Simulation summary

Crystal	Symmetry	Case	Theory	Remark	Result	observed
IrPt4	I4/m	-	rVV10	-	mean density of states in a window of roughly ±0.4 eV centred on E_F 1.530 states/eV per atom	-
Hf3ZrS5Te3	P3m1	-	PBEsol+SOC	-	mean density of states in a window of roughly ±0.4 eV centred on E_F 0.284 states/eV per atom	-
AgBrCl	P2/m	-	DFT-LDA	-	mean density of states in a window of roughly ±0.4 eV centred on E_F 0.762 states/eV per atom	-
MnPt (platinum manganese)	Pmma	-	DFT (PBEsol)	-	mean density of states in a window of roughly ±0.4 eV centred on E_F 0.642 states/eV per atom; maximum zone-centre vibrational frequency of the computational cell 244.0 1/cm; maximum spin magnetic moment on a single atom 3.356 μ_B	MnPt (P4/mmm): ordered moment 4.3 μB (for Mn, neutron diffraction)
Y5P	C2/m	-	DFT (PBEsol)	-	mean density of states in a window of roughly ±0.4 eV centred on E_F 1.243 states/eV per atom; maximum zone-centre vibrational frequency of the computational cell 343.7 1/cm	-
HfZrTiN3	P-3m1	-	DFT (PBEsol)	-	mean density of states in a window of roughly ±0.4 eV centred on E_F 0.337 states/eV per atom; Hill shear modulus 170.9 GPa; modulus of elasticity (Hill average) 424.8 GPa; elastic tensor component C11 485.8 GPa; elastic tensor component C12 143.9 GPa; elastic tensor component C13 190.5 GPa	-
CuGa5O8	F-43m	-	PBEsol+D3(BJ)	-	mean density of states in a window of roughly ±0.4 eV centred on E_F 0.403 states/eV per atom; spin polarization near E_F -24.30 %; maximum spin magnetic moment on a single atom 0.179 μ_B	-
CoCN2	R-3m	-	DFT (PBEsol)	-	mean density of states in a window of roughly ±0.4 eV centred on E_F 0.494 states/eV per atom; maximum zone-centre vibrational frequency of the computational cell 1907 1/cm	-
Pt9Al2Ga	P-3m1	-	DFT (r2SCAN)	-	mean density of states in a window of roughly ±0.4 eV centred on E_F 0.575 states/eV per atom; maximum zone-centre vibrational frequency of the computational cell 234.9 1/cm; ΔE_mix vs. Pm-3m Pt3Al and Pm-3m Pt3Ga 0.393 meV atom⁻¹	-
V3Ag2	Fmmm	-	hybrid DFT (HSE06)	-	mean density of states in a window of roughly ±0.4 eV centred on E_F 0.517 states/eV per atom	-
Ca8CoPt	Fm-3m	-	hybrid DFT (HSE06)	-	mean density of states in a window of roughly ±0.4 eV centred on E_F 0.546 states/eV per atom; Hill shear modulus 15.82 GPa; modulus of elasticity (Hill average) 39.86 GPa; maximum zone-centre vibrational frequency of the computational cell 228.9 1/cm; Poisson's ratio (Hill) 0.260; longitudinal sound speed in the polycrystalline material 4.250 km/s	-
TiTaGe	P4/nmm	-	mBEEF	-	mean density of states in a window of roughly ±0.4 eV centred on E_F 0.559 states/eV per atom	-
ScZrNiZn	P4mm	-	DFT (r2SCAN)	-	mean density of states in a window of roughly ±0.4 eV centred on E_F 0.789 states/eV per atom; maximum zone-centre vibrational frequency of the computational cell 254.3 1/cm	-
BaCaP2As2	P-1	-	DFT (PBEsol)	-	mean density of states in a window of roughly ±0.4 eV centred on E_F 0.219 states/eV per atom; maximum zone-centre vibrational frequency of the computational cell 382.0 1/cm; ΔE_mix vs. P21/m BaPAs and P21/m CaPAs 46.28 meV atom⁻¹	-
CoCu	P6_3/mmc	-	DFT (PBEsol)	-	mean density of states in a window of roughly ±0.4 eV centred on E_F 1.025 states/eV per atom; spin polarization near E_F -63.83 %; maximum spin magnetic moment on a single atom 1.596 μ_B	-
Pt4S2Se5Te	P3m1	+1.5% (0001) biaxial strain, out-of-plane dimension fixed	DFT-LDA	-	mean density of states in a window of roughly ±0.4 eV centred on E_F 0.294 states/eV per atom	-
α-chromium metal	-	-	LDA (VWN)	-	mean density of states in a window of roughly ±0.4 eV centred on E_F 0.782 states/eV per atom	-
MoW5Pt2	C2/m	-	r²SCAN+SOC	-	mean density of states in a window of roughly ±0.4 eV centred on E_F 0.708 states/eV per atom	-
BAl6Sb3As4	C2/m	-	DFT (r2SCAN)	-	mean density of states in a window of roughly ±0.4 eV centred on E_F 0.336 states/eV per atom	-
Nb2C (niobium subcarbide)	P-3m1	-	hybrid DFT (HSE06)	-	mean density of states in a window of roughly ±0.4 eV centred on E_F 0.268 states/eV per atom	-
Li2PdCu9	P-3m1	-	DFT-LDA	-	mean density of states in a window of roughly ±0.4 eV centred on E_F 0.311 states/eV per atom	-
In3Ga3NPSb4	Pmm2	-	DFT-LDA	-	mean density of states in a window of roughly ±0.4 eV centred on E_F 0.142 states/eV per atom	-
Lu3ScB8	P6/mmm	+2% (11-20) biaxial strain, out-of-plane dimension fixed	hybrid DFT (HSE06)	-	mean density of states in a window of roughly ±0.4 eV centred on E_F 0.227 states/eV per atom; E_strained − E_unstrained 12.85 meV atom⁻¹; avg. in-plane stress (+ = tension) 8.984 GPa	-
Fe6BGe2	P-62m	-	hybrid DFT (HSE06)	doubtful: the cells may be in different spin or electronic states, so their differences needn't come from the stated change	mean density of states in a window of roughly ±0.4 eV centred on E_F 0.365 states/eV per atom; spin polarization near E_F -24.57 %; maximum spin magnetic moment on a single atom 3.047 μ_B	-
Sc6Si2TeSe3	C2	-	WC	-	mean density of states in a window of roughly ±0.4 eV centred on E_F 0.392 states/eV per atom	-
LaCuAl3	Fmm2	-	hybrid DFT (HSE06)	-	mean density of states in a window of roughly ±0.4 eV centred on E_F 0.241 states/eV per atom	-
Nb3MoS5Se3	P3m1	-	HSE06+D3(BJ)	-	mean density of states in a window of roughly ±0.4 eV centred on E_F 0.454 states/eV per atom	-
Sn2S3 (ditin trisulfide)	C2/m	-	vdW-DF-cx	-	mean density of states in a window of roughly ±0.4 eV centred on E_F 0.368 states/eV per atom	-
Fe6CoNi3	Amm2	-	DFT (PBEsol)	-	mean density of states in a window of roughly ±0.4 eV centred on E_F 1.175 states/eV per atom; spin polarization near E_F 1.18 %; Hill shear modulus 78.32 GPa; modulus of elasticity (Hill average) 206.5 GPa; maximum zone-centre vibrational frequency of the computational cell 324.8 1/cm; maximum spin magnetic moment on a single atom 2.473 μ_B	-
CoPt5Cu6	P-62m	-	DFT (PBEsol)	-	mean density of states in a window of roughly ±0.4 eV centred on E_F 0.708 states/eV per atom; spin polarization near E_F -30.45 %; Hill shear modulus 75.93 GPa; modulus of elasticity (Hill average) 204.2 GPa; maximum zone-centre vibrational frequency of the computational cell 247.4 1/cm; maximum spin magnetic moment on a single atom 1.646 μ_B	-
ScGe (scandium monogermanide)	P2_1/m	-	BEEF-vdW	-	mean density of states in a window of roughly ±0.4 eV centred on E_F 0.537 states/eV per atom	-
rock-salt InAs	Fm-3m	-	r²SCAN+D4	-	mean density of states in a window of roughly ±0.4 eV centred on E_F 0.494 states/eV per atom	-